First-principles data

We ran r2SCAN on In2La2Sr [P4/mbm, no. 127] and found that its quadrupole coupling size (La) is 56.1 MHz, its highest NQR line (La) is 12.0 MHz, its field gradient Vzz (In) is -8.45 ×10²¹ V/m², its field gradient's asymmetry (In) is 0.38, its quadrupole coupling size (In) is 158 MHz and its highest NQR line (In) is 26.0 MHz.